DFT results

Pd3Sn4 in C2/m by SG4 -> density of states N(E) averaged over approximately E_F ± 0.4 eV 0.367 states/eV per atom
Sc3GaInN5 in Imm2 by SevenNet-0 (machine-learned potential) (remark: doubtful: the cell is unstable against strain in DFT) -> G_VRH 101.8 GPa, Hill-averaged Young's modulus 260.4 GPa, ν (Hill average) 0.279, longitudinal wave speed c_L in a polycrystal 7.690 km/s, polycrystalline shear wave velocity 4.258 km/s, Debye temperature Θ_D from the average sound velocity 625.4 K
Li2CdI4 in P-42m, -1.2% biaxial strain in the (001) plane by PBEsol -> strain energy 0.393 meV per atom, average of the two in-plane principal stresses (tension taken as positive) -0.136 GPa
SrRh2B2N in I4/mmm, P = 2.5 GPa by LDA -> density of states N(E) averaged over approximately E_F ± 0.2 eV 0.257 states/eV per atom
GaAl2BN4 in R3m by PET-OMat-S (machine-learned potential) -> incompressibility 207 GPa
TaW5 in Cmmm, P = 1.5 GPa by CHGNet 0.3.0 (machine-learned potential) -> lowest q = 0 optical phonon frequency ν_opt (minus sign if imaginary) 58.98 cm-1
InAl2P3 in Imm2, P = 4 GPa by r²SCAN -> lowest q = 0 optical phonon frequency ν_opt (minus sign if imaginary) 91.54 cm-1, lattice thermal conductivity (κ_xx + κ_yy + κ_zz)/3 at room temperature 36.20 W/m·K, mean phonon thermal conductivity κ_ph at room temperature, excluding phonon-isotope scattering 36.29 W/m·K
LiAgAl2Te3Se in Cm by PET-OMat-S (machine-learned potential) -> E_f -0.6 eV/atom